We ran PET-MAD-S 1.6 (machine-learned potential) on PtPd$_{3}$Ge$_{4}$ (#6) and found that its K$_{0}$ is 123 GPa.

We ran DFT-r2SCAN on Rb$_{2}$LiAuH$_{6}$ (#139) and found that its K$_{0}$ is 15 GPa.

We ran PET-OMat-S (machine-learned potential) on BaPtCdGa2 (I-4m2) and found that its K$_{0}$ is 48 GPa.

When BeHg$_{3}$S$_{2}$Te$_{2}$ (#160) is calculated with SG4, the K$_{0}$ is 52 GPa.

When CdPbO3 (R-3) is calculated with SevenNet-0 (machine-learned potential), the K$_{0}$ is 107 GPa.

When ordered Ba$_{0.25}$Ca$_{0.75}$O (#221) is calculated with DFT-r2SCAN, the K$_{0}$ is 99 GPa.

We ran DFT-r2SCAN on InGa$_{3}$Al$_{2}$N$_{6}$ (#21) and found that its K$_{0}$ is 191 GPa.

We ran MACE-MPA-0 (machine-learned potential) on Co4PdFe (Pmm2) and found that its K$_{0}$ is 168 GPa.

When BaAlO$_{3}$ (#221) (lattice parameters set to BaInO$_{3}$ values) is calculated with DFT (LDA), the K$_{0}$ is 52 GPa.

When RbNaZn$_{3}$O$_{4}$ (#8) is calculated with MACE-MPA-0 (machine-learned potential), the K$_{0}$ is 72 GPa.

We ran SevenNet-l3i5 (machine-learned potential) on NiPt$_{2}$PdSi$_{4}$ (#6) and found that its K$_{0}$ is 159 GPa.

When La2Rh4CuBi3 (P-4m2) is calculated with MACE-MPA-0 (machine-learned potential) (remark: doubtful: it relaxed to a cell whose proportions differ from the given one's by over 8%), the K$_{0}$ is 93 GPa.